First-principles data

Task: estimate the PBEsol+D3 result for BrI₂Lu (P2₁/m, no. 11) (-1.5% isotropic strain within the (010) plane).
Answer: calculated bandgap energy 2.33 eV